When the reaction Ga* + 3 F* + 2 SiBr4(g) → Ga vacancy + GaFBr2(g) + 2 SiFBr3(g) at a top Ga atom (originally bonded to 3 F and 2 O) on fluorinated beta-Ga2O3(010), 11.6 F/nm² (surface unit cell of 1.37 nm²) is calculated with r²SCAN+rVV10 (remark: this method missed its lab check on which materials etch; the surface is metastable, as it has a lower form), the overall ΔE per removed atom is 2.79 eV.
When the etch reaction NiCl2(s) + 2 iPrOH(g) → Ni(OiPr)2(g) + 2 HCl(g) of crystalline NiCl2 (R-3m) is calculated with RPBE//r²SCAN+rVV10 (remark: only r2SCAN+rVV10 has a lab check's verdict), the overall ΔE per removed atom is 2.16 eV.
We ran r²SCAN+rVV10 on the reaction Zn* + 2 F* + HNMe2(g) → Zn vacancy + ZnF(NMe2)(g) + HF(g) at a top Zn atom (originally bonded to 4 F and 1 O) on fluorinated wurtzite ZnO(10-10), with 11.9 F per nm² (1.34 nm² cell) (remark: this method missed its lab check on which materials etch; the surface is metastable, as it has a lower form) and found that its overall ΔE per removed atom is 3.33 eV.
We ran HSE06-D3(BJ)//r²SCAN+rVV10 on the reaction Hf* + 4 F* + 4 HBr(g) → Hf vacancy + HfBr4(g) + 4 HF(g) at a top Hf atom (originally bonded to 5 F and 1 O) on am-HfO2 with 6.7 F per nm² of surface (surface unit cell of 1.19 nm²) (remark: r2SCAN+rVV10 missed its lab check on which materials etch; one patch of a glass that a learned potential made; the surface is metastable, as it has a lower form) and found that its overall ΔE per removed atom is 4.39 eV.